Calculated properties

With MACE-MPA-0+D3(BJ) (machine-learned potential), we obtain for a sheet of HfSnS2Se2 (P2/m) (1 layer) a cleavage energy of 0.4 J/m2.